Computed values

| Formula | Symmetry | Functional | Result |
|---|---|---|---|
| In₂BiSe₃S | C2/m, monoclinic | SevenNet-0 (machine-learned potential) | shear modulus (Hill average) 8.26 GPa; Young's modulus (Hill average) 23.35 GPa; highest zone-centre vibration of the computed cell 210.1 cm⁻¹; Poisson's ratio (Hill average) 0.413; longitudinal speed of sound in a polycrystal 3.131 km/s; transverse speed of sound in a polycrystal 1.202 km/s |
| ZnHgSSe | Cc, monoclinic | Stillinger-Weber (force field) | shear modulus (Hill average) 27.22 GPa; Young's modulus (Hill average) 72.31 GPa; highest zone-centre vibration of the computed cell 431.7 cm⁻¹; energy of mixing from Hg2SSe and Zn2SSe in the I-42d structure 9.627 meV/atom; Poisson's ratio (Hill average) 0.328; longitudinal speed of sound in a polycrystal 4.032 km/s |
| Cs₂PbSnGeTe₄ | Cm, monoclinic | SevenNet-l3i5 (machine-learned potential) | shear modulus (Hill average) 5.63 GPa; Young's modulus (Hill average) 15.15 GPa; highest zone-centre vibration of the computed cell 150.3 cm⁻¹; energy of mixing from Cs2PbSn2Te4 and Cs2PbGe2Te4 in the C2/m structure 0.367 meV/atom; Poisson's ratio (Hill average) 0.345; longitudinal speed of sound in a polycrystal 2.105 km/s |
| ZrAgAl | P6₃/mmc, hexagonal | PET-MAD-S 1.6 (machine-learned potential) | shear modulus (Hill average) 47.21 GPa; Young's modulus (Hill average) 123.0 GPa; elastic constant C11 188.6 GPa; elastic constant C12 67.91 GPa; elastic constant C13 81.89 GPa; elastic constant C33 115.4 GPa |